According to HSE06, CsZnP (P63/mmc) has a calculated least direct gap of 1.43 eV and a calculated band gap with spin-orbit coupling of 1.09 eV.
According to r²SCAN+rVV10, Mg2CdBeS4 (Pmn21) has a density of 3.00 g/cm³, an energy above competing phases of 48 meV/atom and a cohesive energy of 3.95 eV/atom.
According to r2SCAN, a (100)-oriented surface of Pt2Ga (Fm-3m) has a work function of 4.95 eV.
According to G₀W₀@r²SCAN, before the exciton, Bi2MgS4 (Fd-3m) has a calculated band gap by G0W0, before the exciton of 2.60 eV.